{"formula": "BeNH", "sg": "P4/nmm", "xc": "HSE06", "calculated Eg [eV]": 5.21}